Calculations on CoPdNi2Ge4 [Pm] (+0.75% uniaxial strain along [100]) with DFT-PBE yield a N(E) within ~0.2 eV of EF of 0.315 states/eV per atom.

Calculations on NbMoS4 [P-6m2] (+0.75% uniaxial strain along [11-20]) with PBE+D3(BJ) yield a N(E) within ~0.2 eV of EF of 0.433 states/eV per atom, a total energy per atom referenced to zero strain of 0.484 meV per atom and an applied uniaxial stress (σ > 0 for tension) of 1.345 GPa.

Calculations on antiperovskite ZnCNi3 (+3% biaxial strain in the (001) plane, other dimensions held) with DFT-PBE yield a N(E) within ~0.2 eV of EF of 0.853 states/eV per atom and a total energy per atom referenced to zero strain of 23.68 meV per atom.

Calculations on Ru2Mo [P-3m1] with optB88-vdW yield a N(E) within ~0.2 eV of EF of 0.994 states/eV per atom and a mean magnitude of the group velocity on the Fermi surface of 3.926 10⁵ m/s.

With DFT-PBE, we obtain for L11 PtPd [R-3m] (-1% biaxial strain in the (0001) plane) a N(E) within ~0.2 eV of EF of 1.917 states/eV per atom, a mean magnitude of the group velocity on the Fermi surface of 3.341 10⁵ m/s, a total energy per atom referenced to zero strain of 3.285 meV per atom and a mean in-plane normal stress in the tension-positive convention of -3.647 GPa.

Calculations on FeCoMn2 [F-43m] (+2% biaxial strain in the (111) plane) with DFT-PBE yield a N(E) within ~0.2 eV of EF of 0.997 states/eV per atom, a mean magnitude of the group velocity on the Fermi surface of 1.713 10⁵ m/s, a spin polarization near EF of 69.19 %, a largest local spin magnetic moment μ_spin of 2.650 Bohr magnetons, a total energy per atom referenced to zero strain of 11.06 meV per atom and a mean in-plane normal stress in the tension-positive convention of 7.576 GPa.

With DFT-PBEsol, we obtain for GeSiCSn [Pmm2] a N(E) within ~0.2 eV of EF of 0.289 states/eV per atom and a mean magnitude of the group velocity on the Fermi surface of 8.111 10⁵ m/s.

Calculations on SnBi2Se2S [Imm2] with DFT-PBE yield a N(E) within ~0.2 eV of EF of 0.470 states/eV per atom.

With TPSS, we obtain for rock-salt TiN [Fm-3m] (-3.6% uniaxial strain along [111]) a N(E) within ~0.2 eV of EF of 0.408 states/eV per atom, a mean magnitude of the group velocity on the Fermi surface of 7.145 10⁵ m/s, a total energy per atom referenced to zero strain of 16.75 meV per atom and an applied uniaxial stress (σ > 0 for tension) of -14.83 GPa.

Calculations on PtIrNi2Si4 [Pm] with DFT-PBEsol yield a N(E) within ~0.2 eV of EF of 0.287 states/eV per atom.

Calculations on NiIn2SnO6 [P-6m2] (+2.4% biaxial strain in the (0001) plane) with DFT-PBEsol yield a N(E) within ~0.2 eV of EF of 0.148 states/eV per atom, a total energy per atom referenced to zero strain of 10.74 meV per atom and a mean in-plane normal stress in the tension-positive convention of 5.770 GPa.

With DFT-PBE, we obtain for CoSi [P63/mmc] a N(E) within ~0.2 eV of EF of 0.882 states/eV per atom and an energy relative to the P213 phase of 690.3 meV per atom.

With RPBE, we obtain for MnFe7 [Cmmm] (remark: doubtful) a N(E) within ~0.2 eV of EF of 1.049 states/eV per atom, a spin polarization near EF of 26.11 % and a largest local spin magnetic moment μ_spin of 2.297 Bohr magnetons.

With PW91+SOC, we obtain for fluorite-type AuIn2 a N(E) within ~0.2 eV of EF of 0.343 states/eV per atom.

With WC, we obtain for SrPbRu2O6 [I-42m] (+2% biaxial strain in the (110) plane, other dimensions held) a N(E) within ~0.2 eV of EF of 0.543 states/eV per atom, a spin polarization near EF of -25.77 % and a largest local spin magnetic moment μ_spin of 1.083 Bohr magnetons.

Calculations on simple cubic Bi with PBEsol+D3(BJ) yield a N(E) within ~0.2 eV of EF of 0.508 states/eV per atom and a mean magnitude of the group velocity on the Fermi surface of 17.84 10⁵ m/s.